| Formula | System | Theory | Remark | Result |
|---|---|---|---|---|
| aqueous-phase oxidation of Si(OH)-Si at its Si-Si bond (corner site, H-passivated Si10 cluster, (111) model) by ClO⁻ | 3 additional explicit water molecules, 1 M etchant, single-step oxidation | ωB97M-V/SMD//B3LYP-D4 | this method missed its lab check; only the oxidant's O transfer was searched, and its Cl transfer may be much faster | gas-phase electronic contribution to the activation free energy at 25 °C -117.0 kJ/mol; implicit solvation term in ΔG‡ (25 °C) 78.3 kJ/mol; zero-point correction to the Gibbs free energy barrier at 25 °C 12.2 kJ/mol; thermal enthalpy correction to ΔG‡ (excluding ZPE) at 25 °C -3.0 kJ/mol; contribution of the entropy of activation to ΔG‡ at 25 °C (−TΔS‡) 65.6 kJ/mol |
| the aqueous cleavage of the Hf-O bond of Hf(OH)3-OHf(OH)3 (a cluster model of HfO2) by water | 4 further explicit waters, in pure water, hydrolysis | ωB97M-V/SMD//B3LYP-D4 | this method missed its lab check; the metal has fewer neighbors than in many solids, so may react far more easily than its film; the metal may hold too few waters; ωB97M-V's barriers on metals are below measured ones; forms with a further bridge, which can be much lower, were left out | gas-phase electronic contribution to the activation free energy at 25 °C 81.9 kJ/mol; implicit solvation term in ΔG‡ (25 °C) -30.5 kJ/mol; zero-point correction to the Gibbs free energy barrier at 25 °C 1.4 kJ/mol; thermal enthalpy correction to ΔG‡ (excluding ZPE) at 25 °C -3.1 kJ/mol; contribution of the entropy of activation to ΔG‡ at 25 °C (−TΔS‡) 7.1 kJ/mol |
| cleavage of the Si–O bond by aqueous HF2⁻ in the Si(OH)2F-OSiH3 cluster model of SiO2 | explicit solvation by 6 further H2O, 1 mol dm⁻³ etchant, by an associative mechanism | ωB97M-V/SMD//B3LYP-D4 | this method missed its lab check | gas-phase electronic contribution to the activation free energy at 25 °C -42.1 kJ/mol; implicit solvation term in ΔG‡ (25 °C) 10.7 kJ/mol; zero-point correction to the Gibbs free energy barrier at 25 °C 11.3 kJ/mol; thermal enthalpy correction to ΔG‡ (excluding ZPE) at 25 °C -2.4 kJ/mol; contribution of the entropy of activation to ΔG‡ at 25 °C (−TΔS‡) 59.6 kJ/mol |
| Si–N bond rupture upon H2SO4 attack on the silicon nitride model compound SiF3-NHSiH3 in aqueous media | with 3 extra water molecules treated explicitly, 1 mol L⁻¹ preassembled etchant, via an associative pathway | ωB97M-V/SMD//B3LYP-D4 | this method missed its lab check; counts from a minimum that may not be reached; rough, as its top isn't a saddle; ωB97M-V's Si-N barriers are far below those from measured etch rates | gas-phase electronic contribution to the activation free energy at 25 °C 48.8 kJ/mol; implicit solvation term in ΔG‡ (25 °C) 33.9 kJ/mol; zero-point correction to the Gibbs free energy barrier at 25 °C -16.8 kJ/mol; thermal enthalpy correction to ΔG‡ (excluding ZPE) at 25 °C 5.4 kJ/mol; contribution of the entropy of activation to ΔG‡ at 25 °C (−TΔS‡) -13.9 kJ/mol |
| the aqueous cleavage of the Si-H bond of SiH2(OH)-H by OH⁻ | 3 further explicit waters, etchant at 1 mol/L, associative path | ωB97M-V/SMD//B3LYP-D4 | this method missed its lab check | gas-phase electronic contribution to the activation free energy at 25 °C 79.9 kJ/mol; implicit solvation term in ΔG‡ (25 °C) -22.2 kJ/mol; zero-point correction to the Gibbs free energy barrier at 25 °C -6.9 kJ/mol; thermal enthalpy correction to ΔG‡ (excluding ZPE) at 25 °C -3.9 kJ/mol; contribution of the entropy of activation to ΔG‡ at 25 °C (−TΔS‡) 9.3 kJ/mol |
| H2O2-induced Si–C bond oxidation in aqueous medium for a cluster mimicking low-k SiOC:H (Si(OH)2F-CH3) | 3 more waters included explicitly, 1 mol dm⁻³ etchant, oxidation proceeds stepwise | ωB97M-V/SMD//B3LYP-D4 | this method missed its lab check; probably too high, as this functional overestimates saddles with a long O-O bond | gas-phase electronic contribution to the activation free energy at 25 °C 66.6 kJ/mol; implicit solvation term in ΔG‡ (25 °C) 35.2 kJ/mol; zero-point correction to the Gibbs free energy barrier at 25 °C 4.9 kJ/mol; thermal enthalpy correction to ΔG‡ (excluding ZPE) at 25 °C -2.2 kJ/mol; contribution of the entropy of activation to ΔG‡ at 25 °C (−TΔS‡) 54.3 kJ/mol |
| the aqueous cleavage of the Si-H bond of Si-H at a corner of a ten-atom cage cut from silicon and capped with H, as on a (111) face (a cluster model of silicon) by water (helped by H3PO4) | 3 further explicit waters, etchant at 1 mol/L, associative path | ωB97M-V/SMD//B3LYP-D4 | this method missed its lab check | gas-phase electronic contribution to the activation free energy at 25 °C 89.7 kJ/mol; implicit solvation term in ΔG‡ (25 °C) 23.2 kJ/mol; zero-point correction to the Gibbs free energy barrier at 25 °C -9.9 kJ/mol; thermal enthalpy correction to ΔG‡ (excluding ZPE) at 25 °C -1.6 kJ/mol; contribution of the entropy of activation to ΔG‡ at 25 °C (−TΔS‡) 60.4 kJ/mol |
| Ge–Sn oxidation by H2O2(aq) in GeSn modeled as the GeH2(OH)-SnH3 cluster | 3 more waters included explicitly, 1 mol dm⁻³ etchant, oxidation proceeds stepwise | ωB97M-V/SMD//B3LYP-D4 | this method missed its lab check | gas-phase electronic contribution to the activation free energy at 25 °C 82.7 kJ/mol; implicit solvation term in ΔG‡ (25 °C) 5.9 kJ/mol; zero-point correction to the Gibbs free energy barrier at 25 °C -5.1 kJ/mol; thermal enthalpy correction to ΔG‡ (excluding ZPE) at 25 °C 4.2 kJ/mol; contribution of the entropy of activation to ΔG‡ at 25 °C (−TΔS‡) 40.5 kJ/mol |
| Si–Si bond of the Si cluster SiH(SiH3)F–SiH3 oxidized by aqueous H2O2 in the presence of F⁻ | 3 additional explicit water molecules, 1 M preassociated etchant, stepwise oxidation | ωB97M-V/SMD//B3LYP-D4 | this method missed its lab check | gas-phase electronic contribution to the activation free energy at 25 °C 53.9 kJ/mol; implicit solvation term in ΔG‡ (25 °C) 10.1 kJ/mol; zero-point correction to the Gibbs free energy barrier at 25 °C -12.1 kJ/mol; thermal enthalpy correction to ΔG‡ (excluding ZPE) at 25 °C -1.4 kJ/mol; contribution of the entropy of activation to ΔG‡ at 25 °C (−TΔS‡) 2.7 kJ/mol |
| oxidation of the Ge–Si bond in GeH2(SiH3)-SiH3 (a cluster model of SiGe) by aqueous H2O2 in the presence of HCl | 3 extra explicit H2O, preassociated etchant at 1 mol/L, concerted oxidation | ωB97M-V/SMD//B3LYP-D4 | this method missed its lab check; ωB97M-V's barriers for Ge and SiGe are far above those from measured etch rates | gas-phase electronic contribution to the activation free energy at 25 °C 124.1 kJ/mol; implicit solvation term in ΔG‡ (25 °C) -42.2 kJ/mol; zero-point correction to the Gibbs free energy barrier at 25 °C -0.8 kJ/mol; thermal enthalpy correction to ΔG‡ (excluding ZPE) at 25 °C 0.1 kJ/mol |
| bond-breaking attack by aqueous HF, with H3O⁺ present, on the Ti–O bond of the Ti-silicate model cluster TiF3–OSi(OH)3 | pathway with the new ligand coordinating to the metal first, 3 additional explicit waters, preformed etchant complex at 1 mol/L | ωB97M-V/SMD//B3LYP-D4 | this method missed its lab check; the metal has fewer neighbors than in many solids, so may react far more easily than its film; the metal may hold too few waters; ωB97M-V's barriers on metals are below measured ones; forms with a further bridge, which can be much lower, were left out | gas-phase electronic contribution to the activation free energy at 25 °C 29.7 kJ/mol; implicit solvation term in ΔG‡ (25 °C) 2.2 kJ/mol; zero-point correction to the Gibbs free energy barrier at 25 °C 0.6 kJ/mol; thermal enthalpy correction to ΔG‡ (excluding ZPE) at 25 °C -3.3 kJ/mol; contribution of the entropy of activation to ΔG‡ at 25 °C (−TΔS‡) 6.7 kJ/mol |
| aqueous cleavage of the Si-H bond of SiH-H on an edge of a ten-atom cage cut from silicon and capped with H, as on a (100) face (a cluster model of silicon) by water (helped by NH3) | explicit solvation by 3 further H2O, 1 mol dm⁻³ etchant, by an associative mechanism | ωB97M-V/SMD//B3LYP-D4 | this method missed its lab check | gas-phase electronic contribution to the activation free energy at 25 °C 26.2 kJ/mol; implicit solvation term in ΔG‡ (25 °C) 17.9 kJ/mol; zero-point correction to the Gibbs free energy barrier at 25 °C -4.4 kJ/mol; thermal enthalpy correction to ΔG‡ (excluding ZPE) at 25 °C -0.1 kJ/mol; contribution of the entropy of activation to ΔG‡ at 25 °C (−TΔS‡) 56.1 kJ/mol |
| aqueous cleavage of the Ga-O bond of Ga(OH)2(H2O)-OZn(OH)(H2O)2 (a cluster model of an oxide of In, Ga, Zn or Sn, such as IGZO or ITO) by water | hydrolysis in pure water, 3 additional explicit water molecules | ωB97M-V/SMD//B3LYP-D4 | this method missed its lab check; the metal has fewer neighbors than in many solids, so may react far more easily than its film; the metal may hold too few waters; ωB97M-V's barriers on metals are below measured ones; forms with a further bridge, which can be much lower, were left out | gas-phase electronic contribution to the activation free energy at 25 °C 152.8 kJ/mol; implicit solvation term in ΔG‡ (25 °C) -103.8 kJ/mol; zero-point correction to the Gibbs free energy barrier at 25 °C -12.8 kJ/mol; thermal enthalpy correction to ΔG‡ (excluding ZPE) at 25 °C 6.0 kJ/mol; contribution of the entropy of activation to ΔG‡ at 25 °C (−TΔS‡) -12.8 kJ/mol |
| the aqueous cleavage of the Sn-O bond of SnF3-OSi(OH)3 (a cluster model of a silicate of Sn) by HF2⁻ | 3 further explicit waters, etchant at 1 mol/L, a path on which the metal first binds the new group | ωB97M-V/SMD//B3LYP-D4 | this method missed its lab check; the metal has fewer neighbors than in many solids, so may react far more easily than its film; the metal may hold too few waters; ωB97M-V's barriers on metals are below measured ones; forms with a further bridge, which can be much lower, were left out | gas-phase electronic contribution to the activation free energy at 25 °C 98.8 kJ/mol; implicit solvation term in ΔG‡ (25 °C) -40.2 kJ/mol; zero-point correction to the Gibbs free energy barrier at 25 °C -3.6 kJ/mol; thermal enthalpy correction to ΔG‡ (excluding ZPE) at 25 °C 1.1 kJ/mol; contribution of the entropy of activation to ΔG‡ at 25 °C (−TΔS‡) -3.9 kJ/mol |
| aqueous cleavage of the Si-O bond of Si(OH)2-O in the ring Si(OH)2O(SiH2O) (a cluster model of strained SiO2) by H3PO4 with H3O⁺ | with 3 extra water molecules treated explicitly, 1 mol L⁻¹ preassembled etchant, via an associative pathway | ωB97M-V/SMD//B3LYP-D4 | this method missed its lab check | gas-phase electronic contribution to the activation free energy at 25 °C -70.0 kJ/mol; implicit solvation term in ΔG‡ (25 °C) 26.0 kJ/mol; zero-point correction to the Gibbs free energy barrier at 25 °C 17.4 kJ/mol; thermal enthalpy correction to ΔG‡ (excluding ZPE) at 25 °C -4.0 kJ/mol; contribution of the entropy of activation to ΔG‡ at 25 °C (−TΔS‡) 63.7 kJ/mol |
| aqueous cleavage of the Si-C bond of Si(OH)2F-CH2SiH3 (a cluster model of SiC or SiCO) by water (helped by NH3) | explicit solvation by 3 further H2O, 1 mol dm⁻³ etchant, by an associative mechanism | ωB97M-V/SMD//B3LYP-D4 | this method missed its lab check | gas-phase electronic contribution to the activation free energy at 25 °C 45.5 kJ/mol; implicit solvation term in ΔG‡ (25 °C) 17.1 kJ/mol; zero-point correction to the Gibbs free energy barrier at 25 °C 8.0 kJ/mol; thermal enthalpy correction to ΔG‡ (excluding ZPE) at 25 °C -2.5 kJ/mol; contribution of the entropy of activation to ΔG‡ at 25 °C (−TΔS‡) 59.7 kJ/mol |
| cleavage by aqueous HF of the Zr–N bond in a Zr(OH)3-NHZr(OH)3 cluster modeling the oxidized surface of zirconium nitride | plus 3 explicit H2O, etchant conc. 1 M, route beginning with attachment of the incoming group to the metal | ωB97M-V/SMD//B3LYP-D4 | this method missed its lab check; the metal has fewer neighbors than in many solids, so may react far more easily than its film; the metal may hold too few waters; ωB97M-V's barriers on metals are below measured ones; forms with a further bridge, which can be much lower, were left out | gas-phase electronic contribution to the activation free energy at 25 °C 74.8 kJ/mol; implicit solvation term in ΔG‡ (25 °C) -21.2 kJ/mol; zero-point correction to the Gibbs free energy barrier at 25 °C -0.2 kJ/mol; thermal enthalpy correction to ΔG‡ (excluding ZPE) at 25 °C -3.0 kJ/mol; contribution of the entropy of activation to ΔG‡ at 25 °C (−TΔS‡) 5.6 kJ/mol |
| water attack on cluster-modeled MoO3 (MoO2(OH)-OMoO2OH) with Mo-O bond rupture in aqueous solution | without additional explicit water molecules, etchant 1 mol L⁻¹, hydrolysis route | ωB97M-V/SMD//B3LYP-D4 | this method missed its lab check; the metal has fewer neighbors than in many solids, so may react far more easily than its film; the metal may hold too few waters; ωB97M-V's barriers on metals are below measured ones; forms with a further bridge, which can be much lower, were left out | gas-phase electronic contribution to the activation free energy at 25 °C -19.6 kJ/mol; implicit solvation term in ΔG‡ (25 °C) 19.3 kJ/mol; zero-point correction to the Gibbs free energy barrier at 25 °C 6.0 kJ/mol; thermal enthalpy correction to ΔG‡ (excluding ZPE) at 25 °C -2.4 kJ/mol; contribution of the entropy of activation to ΔG‡ at 25 °C (−TΔS‡) 29.2 kJ/mol |
| H3PO4-mediated Si–O bond scission in the SiGe model cluster Si(GeH3)3-OH in water | 1 M etchant, +3 explicit H2O, direct reaction, no adduct formed | ωB97M-V/SMD//B3LYP-D4 | this method missed its lab check | gas-phase electronic contribution to the activation free energy at 25 °C -52.3 kJ/mol; implicit solvation term in ΔG‡ (25 °C) 58.1 kJ/mol; zero-point correction to the Gibbs free energy barrier at 25 °C 1.1 kJ/mol; thermal enthalpy correction to ΔG‡ (excluding ZPE) at 25 °C -1.9 kJ/mol; contribution of the entropy of activation to ΔG‡ at 25 °C (−TΔS‡) 62.8 kJ/mol |
| aqueous Si-O scission with F⁻ as the etching species (Si(OH)2F-OSiH3 cluster for SiO2) | 1 further explicit water, etchant at 1 mol/L, associative path | ωB97M-V/SMD//B3LYP-D4 | this method missed its lab check; with so few waters the barrier may be far off | gas-phase electronic contribution to the activation free energy at 25 °C 27.0 kJ/mol; implicit solvation term in ΔG‡ (25 °C) 37.2 kJ/mol; zero-point correction to the Gibbs free energy barrier at 25 °C -2.8 kJ/mol; thermal enthalpy correction to ΔG‡ (excluding ZPE) at 25 °C -3.4 kJ/mol; contribution of the entropy of activation to ΔG‡ at 25 °C (−TΔS‡) 6.1 kJ/mol |
| bond-cleaving attack of HF, accompanied by H3PO4, on the Si–N bond of the Si3N4 cluster model Si(NH2)3-N(SiH3)2 in water | with 3 extra water molecules treated explicitly, 1 mol L⁻¹ preassembled etchant, via an associative pathway | ωB97M-V/SMD//B3LYP-D4 | this method missed its lab check; probably overstates the barrier, as another protonated group would leave first; rough, as its top isn't a saddle; ωB97M-V's Si-N barriers are far below those from measured etch rates | gas-phase electronic contribution to the activation free energy at 25 °C 219.4 kJ/mol; implicit solvation term in ΔG‡ (25 °C) -100.1 kJ/mol; zero-point correction to the Gibbs free energy barrier at 25 °C -1.5 kJ/mol; thermal enthalpy correction to ΔG‡ (excluding ZPE) at 25 °C -2.7 kJ/mol; contribution of the entropy of activation to ΔG‡ at 25 °C (−TΔS‡) 4.6 kJ/mol |
| acid hydrolysis of the Si–N bond in the silicon nitride cluster model Si(NH2)3-NH2 by H3O⁺ in aqueous solution | 1 further explicit water, etchant at 1 mol/L, associative path | ωB97M-V/SMD//B3LYP-D4 | this method missed its lab check; with so few waters the barrier may be far off; ωB97M-V's Si-N barriers are far below those from measured etch rates | gas-phase electronic contribution to the activation free energy at 25 °C 21.0 kJ/mol; implicit solvation term in ΔG‡ (25 °C) 30.5 kJ/mol; zero-point correction to the Gibbs free energy barrier at 25 °C -12.6 kJ/mol; thermal enthalpy correction to ΔG‡ (excluding ZPE) at 25 °C 3.5 kJ/mol; contribution of the entropy of activation to ΔG‡ at 25 °C (−TΔS‡) -9.8 kJ/mol |
| the aqueous cleavage of the Si-C bond of SiF3-CH2Si(OH)3 (a cluster model of SiC or SiCO) by OH⁻ | 3 further explicit waters, etchant at 1 mol/L, associative path | ωB97M-V/SMD//B3LYP-D4 | this method missed its lab check | gas-phase electronic contribution to the activation free energy at 25 °C 168.3 kJ/mol; implicit solvation term in ΔG‡ (25 °C) -16.8 kJ/mol; zero-point correction to the Gibbs free energy barrier at 25 °C -13.1 kJ/mol; thermal enthalpy correction to ΔG‡ (excluding ZPE) at 25 °C -2.0 kJ/mol; contribution of the entropy of activation to ΔG‡ at 25 °C (−TΔS‡) 4.5 kJ/mol |
| breaking of the Ga-N bond in a cluster model of GaN, Ga(NH2)2(NH3)-NHGa(NH2)2(NH3), by HF with H3O⁺ participation in the aqueous phase | pathway with the new ligand coordinating to the metal first, 3 additional explicit waters, preformed etchant complex at 1 mol/L | ωB97M-V/SMD//B3LYP-D4 | this method missed its lab check; the metal has fewer neighbors than in many solids, so may react far more easily than its film; the metal may hold too few waters; ωB97M-V's barriers on metals are below measured ones; forms with a further bridge, which can be much lower, were left out | gas-phase electronic contribution to the activation free energy at 25 °C 112.0 kJ/mol; implicit solvation term in ΔG‡ (25 °C) -38.0 kJ/mol; zero-point correction to the Gibbs free energy barrier at 25 °C -5.8 kJ/mol; thermal enthalpy correction to ΔG‡ (excluding ZPE) at 25 °C -0.3 kJ/mol; contribution of the entropy of activation to ΔG‡ at 25 °C (−TΔS‡) -0.9 kJ/mol |